K2MgFeCl6 [C2/m] | r²SCAN+U shifted to the HSE06 gap | refractive index at long wavelengths 1.71 | electronic permittivity 2.94 | refractive index at 589 nm 1.74 | birefringence at long wavelengths 0.014 | birefringence at 589 nm 0.017 | Abbe number 40
Sr2AgN [R3m] | r²SCAN+rVV10 shifted to the HSE06 gap | refractive index at long wavelengths 3.86 | electronic permittivity 14.9 | refractive index at 589 nm 2.86 | birefringence at long wavelengths 0.869 | birefringence at 589 nm 2.905 | onset of direct absorption at 1 per μm 0.98 eV
GdHS [P-6m2] | r²SCAN shifted to the HSE06 gap | refractive index at long wavelengths 2.63 | electronic permittivity 6.91 | refractive index at 589 nm 2.79 | birefringence at long wavelengths 0.025 | birefringence at 589 nm 0.045 | onset of direct absorption at 1 per μm 3.20 eV
BaGaO(BO3) [Pccn] | r²SCAN shifted to the HSE06 gap | refractive index at long wavelengths 1.65 | electronic permittivity 2.73 | refractive index at 589 nm 1.67 | birefringence at long wavelengths 0.048 | birefringence at 589 nm 0.050 | Abbe number 56
SrZnCr2O8 [R-3] | r²SCAN shifted to the HSE06 gap | refractive index at long wavelengths 2.17 | electronic permittivity 4.71 | refractive index at 589 nm 2.26 | birefringence at long wavelengths 0.055 | birefringence at 589 nm 0.065 | Abbe number 17
C26H32N2O8 [P-1] | r²SCAN+rVV10 shifted to the HSE06 gap | refractive index at long wavelengths 1.68 | electronic permittivity 2.81 | refractive index at 589 nm 1.70 | birefringence at long wavelengths 0.151 | birefringence at 589 nm 0.172 | Abbe number 36
La2PaPuN6 [P2_1/c] | r²SCAN shifted to the HSE06 gap | refractive index at long wavelengths 3.11 | electronic permittivity 9.69 | refractive index at 589 nm 3.71 | birefringence at long wavelengths 0.057 | birefringence at 589 nm 0.044 | onset of direct absorption at 1 per μm 2.16 eV
Ag4TiTe4 [I-42m] | r²SCAN+rVV10 shifted to the HSE06 gap | refractive index at long wavelengths 3.06 | electronic permittivity 9.36 | refractive index at 589 nm 4.36 | birefringence at long wavelengths 0.021 | birefringence at 589 nm 0.144 | onset of direct absorption at 1 per μm 1.94 eV
TlPrP2Se6 [P2_1/c] | r²SCAN+rVV10 shifted to the HSE06 gap | refractive index at long wavelengths 2.75 | electronic permittivity 7.58 | refractive index at 589 nm 3.02 | birefringence at long wavelengths 0.156 | birefringence at 589 nm 0.192 | onset of direct absorption at 1 per μm 2.74 eV
BaLaAuSe3 [P2_1/m] | r²SCAN+rVV10 shifted to the HSE06 gap | refractive index at long wavelengths 2.63 | electronic permittivity 6.91 | refractive index at 589 nm 2.98 | birefringence at long wavelengths 0.113 | birefringence at 589 nm 0.156 | onset of direct absorption at 1 per μm 1.54 eV
Ca2H3B5O11 [C2] | r²SCAN shifted to the HSE06 gap | refractive index at long wavelengths 1.62 | electronic permittivity 2.62 | refractive index at 589 nm 1.63 | birefringence at long wavelengths 0.047 | birefringence at 589 nm 0.049 | Abbe number 83; vs expt.: Ca2H3B5O11 (tyretskite, P-1): refractive index 1.637 (at 589 nm, least principal value)
NaBa4B3N6 [Im-3m] | r²SCAN shifted to the HSE06 gap | refractive index at long wavelengths 2.00 | electronic permittivity 4.01 | refractive index at 589 nm 2.06 | Abbe number 22 | onset of direct absorption at 1 per μm 3.77 eV | calculated onset above band gap 0.56 eV
CsPbBiCl6 [P312] | r²SCAN shifted to the HSE06 gap with spin–orbit coupling | refractive index at long wavelengths 1.87 | electronic permittivity 3.48 | refractive index at 589 nm 1.94 | birefringence at long wavelengths 0.020 | birefringence at 589 nm 0.025 | Abbe number 15
Rb2AgBiF6 [P2_1/c] | r²SCAN shifted to the HSE06 gap with spin–orbit coupling | refractive index at long wavelengths 1.63 | electronic permittivity 2.65 | refractive index at 589 nm 1.66 | birefringence at long wavelengths 0.003 | birefringence at 589 nm 0.003 | Abbe number 26
NZP-type KHf2(PO4)3 | r²SCAN shifted to the HSE06 gap | refractive index at long wavelengths 1.63 | electronic permittivity 2.66 | refractive index at 589 nm 1.65 | birefringence at long wavelengths 0.017 | birefringence at 589 nm 0.018 | Abbe number 60
K2Li2NpTe4 [C2/m] | r²SCAN+rVV10 shifted to the HSE06 gap | refractive index at long wavelengths 2.52 | electronic permittivity 6.35 | refractive index at 589 nm 2.56 | birefringence at long wavelengths 0.135 | birefringence at 589 nm 0.410 | onset of direct absorption at 1 per μm 1.61 eV
MgHgS2 [I-42d] | r²SCAN shifted to the HSE06 gap | refractive index at long wavelengths 2.32 | electronic permittivity 5.38 | refractive index at 589 nm 2.53 | birefringence at long wavelengths 0.016 | birefringence at 589 nm 0.007 | onset of direct absorption at 1 per μm 2.32 eV
Ba3Cr2NpO9 [P-3m1] | r²SCAN+U shifted to the HSE06 gap | refractive index at long wavelengths 2.27 | electronic permittivity 5.16 | refractive index at 589 nm 2.41 | birefringence at long wavelengths 0.042 | birefringence at 589 nm 0.067 | onset of direct absorption at 1 per μm 2.79 eV
K3Ag(SCN)4 [P2_1/c] | r²SCAN shifted to the HSE06 gap | refractive index at long wavelengths 1.79 | electronic permittivity 3.20 | refractive index at 589 nm 1.83 | birefringence at long wavelengths 0.226 | birefringence at 589 nm 0.252 | Abbe number 25
Fr2SeO3 [P-3m1] | r²SCAN+rVV10 shifted to the HSE06 gap | refractive index at long wavelengths 1.74 | electronic permittivity 3.03 | refractive index at 589 nm 1.77 | birefringence at long wavelengths 0.064 | birefringence at 589 nm 0.068 | Abbe number 41
Ag2BeGeS4 [I-4] | r²SCAN shifted to the HSE06 gap | refractive index at long wavelengths 2.48 | electronic permittivity 6.15 | refractive index at 589 nm 2.64 | birefringence at long wavelengths 0.062 | birefringence at 589 nm 0.059 | onset of direct absorption at 1 per μm 2.80 eV
Li2Cr(AsO4)(CO3) [P2_1/m] | r²SCAN+U shifted to the HSE06 gap | refractive index at long wavelengths 1.71 | electronic permittivity 2.91 | refractive index at 589 nm 1.73 | birefringence at long wavelengths 0.111 | birefringence at 589 nm 0.118 | Abbe number 44
Mg2InVN4 [Pmn2_1] | r²SCAN shifted to the HSE06 gap | refractive index at long wavelengths 2.39 | electronic permittivity 5.69 | refractive index at 589 nm 2.51 | birefringence at long wavelengths 0.104 | birefringence at 589 nm 0.134 | Abbe number 15
iron(III) tantalate [Cmm2] | r²SCAN+U shifted to the HSE06 gap | refractive index at long wavelengths 2.25 | electronic permittivity 5.06 | refractive index at 589 nm 2.34 | birefringence at long wavelengths 0.131 | birefringence at 589 nm 0.140 | Abbe number 18
K2PbPuSe4 [P2/m] | r²SCAN+rVV10 shifted to the HSE06 gap | refractive index at long wavelengths 2.72 | electronic permittivity 7.42 | refractive index at 589 nm 2.54 | birefringence at long wavelengths 0.524 | birefringence at 589 nm 0.138 | onset of direct absorption at 1 per μm 1.04 eV
kagome-staircase manganese orthovanadate | r²SCAN+U shifted to the HSE06 gap | refractive index at long wavelengths 2.23 | electronic permittivity 4.98 | refractive index at 589 nm 2.36 | birefringence at long wavelengths 0.018 | birefringence at 589 nm 0.002 | Abbe number 11
SrCaSi [Pnma] | r²SCAN shifted to the HSE06 gap | refractive index at long wavelengths 3.51 | electronic permittivity 12.3 | refractive index at 589 nm 4.30 | birefringence at long wavelengths 0.014 | birefringence at 589 nm 0.888 | onset of direct absorption at 1 per μm 0.89 eV
SrMn3O(PO4)3 [P2_1/m] | r²SCAN+U shifted to the HSE06 gap | refractive index at long wavelengths 1.86 | electronic permittivity 3.45 | refractive index at 589 nm 1.94 | birefringence at long wavelengths 0.176 | birefringence at 589 nm 0.232 | onset of direct absorption at 1 per μm 2.72 eV
francium oxide [R-3m] | r²SCAN+rVV10 shifted to the HSE06 gap | refractive index at long wavelengths 2.12 | electronic permittivity 4.51 | refractive index at 589 nm 2.32 | birefringence at long wavelengths 0.011 | birefringence at 589 nm 0.030 | onset of direct absorption at 1 per μm 2.32 eV
C20H18N4 [P-1] | r²SCAN+rVV10 shifted to the HSE06 gap | refractive index at long wavelengths 1.87 | electronic permittivity 3.48 | refractive index at 589 nm 1.98 | birefringence at long wavelengths 0.594 | birefringence at 589 nm 0.807 | onset of direct absorption at 1 per μm 2.88 eV
TlGdZnSe3 [Cmcm] | r²SCAN+rVV10 shifted to the HSE06 gap | refractive index at long wavelengths 2.64 | electronic permittivity 6.99 | refractive index at 589 nm 2.86 | birefringence at long wavelengths 0.063 | birefringence at 589 nm 0.076 | onset of direct absorption at 1 per μm 2.80 eV
C14H32N2O8P2 [P-1] | r²SCAN+rVV10 shifted to the HSE06 gap | refractive index at long wavelengths 1.62 | electronic permittivity 2.63 | refractive index at 589 nm 1.64 | birefringence at long wavelengths 0.098 | birefringence at 589 nm 0.106 | Abbe number 46